DFT results

Within r2SCAN+rVV10 shifted to the HSE06 gap, Ca3BiP (space group Pmmn) is found to have an index of refraction along a at a wavelength of 589 nm of 3.73, an index of refraction for b-polarized light (589 nm) of 3.75 and a RI at 589 nm (along c) of 4.39.

Tl2Mg(SeO3)2 (space group R-3m) was studied in r2SCAN shifted to the HSE06 gap + spin-orbit coupling, where its ordinary refractive index at 589 nm equals 2.20 and its RI at 589 nm (along c) equals 2.17.

C10H12O14Y2 (space group P-1) was studied in r2SCAN+rVV10 shifted to the HSE06 gap, where its principal refractive index at 589 nm (22° from a) equals 1.60, its principal refractive index at 589 nm (17° from b) equals 1.64 and its index of refraction at 589 nm for light polarized 27° from the c-axis equals 1.72.

TeSe2 (space group P1) was studied in r2SCAN+rVV10 shifted to the HSE06 gap, where its n (λ = 589 nm, E nearly ⊥ ab) equals 3.95, its principal refractive index at 589 nm (17° from a) equals 4.31 and its principal refractive index at 589 nm (16° from b) equals 5.37.

Within r2SCAN shifted to the HSE06 gap, scandium phosphate (space group P6_422) is found to have an ordinary refractive index at 589 nm of 1.55 and a RI at 589 nm (along c) of 1.56.

Within r2SCAN shifted to the HSE06 gap, La2TaON3 (space group Immm) is found to have an index of refraction along a at a wavelength of 589 nm of 2.82, an index of refraction for b-polarized light (589 nm) of 3.37 and a RI at 589 nm (along c) of 3.53.

Rb3Ac2PuS6 (space group C2/m) was studied in r2SCAN+rVV10 shifted to the HSE06 gap, where its n (λ = 589 nm, E nearly ⊥ ab) equals 1.97, its index of refraction for b-polarized light (589 nm) equals 2.08 and its principal refractive index at 589 nm (3° from a) equals 2.08.

Ge(PO4)(OH) (space group P2_1/c) was studied in r2SCAN shifted to the HSE06 gap, where its index of refraction at 589 nm for light polarized 12° from the c-axis equals 1.69, its principal refractive index at 589 nm (18° from a) equals 1.70 and its index of refraction for b-polarized light (589 nm) equals 1.72.

Within r2SCAN+rVV10 shifted to the HSE06 gap, Na3Sr3Sb2As (space group P-62m) is found to have an ordinary refractive index at 589 nm of 3.63 and a RI at 589 nm (along c) of 3.58.

Within r2SCAN shifted to the HSE06 gap, SrTi2F10 (space group C2/c) is found to have a principal refractive index at 589 nm (3° from a) of 1.61, a n (λ = 589 nm, E nearly ⊥ ab) of 1.64 and an index of refraction for b-polarized light (589 nm) of 1.65.

CaNb2O(P4O13)(P2O7) (space group C2/m) was studied in r2SCAN shifted to the HSE06 gap, where its principal refractive index at 589 nm (7° from a) equals 1.67, its index of refraction for b-polarized light (589 nm) equals 1.71 and its n (λ = 589 nm, E nearly ⊥ ab) equals 1.74.

Cs2PoBr2Cl4 (space group I4/mmm) was studied in r2SCAN shifted to the HSE06 gap + spin-orbit coupling, where its ordinary refractive index at 589 nm equals 2.12 and its RI at 589 nm (along c) equals 2.38.

C11H12Cl2 (space group P-1) was studied in r2SCAN+rVV10 shifted to the HSE06 gap, where its index of refraction at 589 nm for light polarized 40° from the c-axis equals 1.63, its principal refractive index at 589 nm (42° from a) equals 1.81 and its principal refractive index at 589 nm (34° from b) equals 1.85.

Zr3TeCl7 (space group P3m1) was studied in r2SCAN+rVV10 shifted to the HSE06 gap, where its ordinary refractive index at 589 nm equals 2.52 and its RI at 589 nm (along c) equals 2.33.

Cs3Rb2NpS6 (space group C2/m) was studied in r2SCAN shifted to the HSE06 gap + spin-orbit coupling, where its principal refractive index at 589 nm (25° from a) equals 2.21, its index of refraction for b-polarized light (589 nm) equals 2.22 and its index of refraction at 589 nm for light polarized 44° from the c-axis equals 2.29.

CrPSe4 (space group P-1) was studied in r2SCAN+rVV10 shifted to the HSE06 gap, where its principal refractive index at 589 nm (41° from b) equals 2.73, its index of refraction at 589 nm for light polarized 46° from the c-axis equals 3.31 and its index of refraction along a at a wavelength of 589 nm equals 3.88.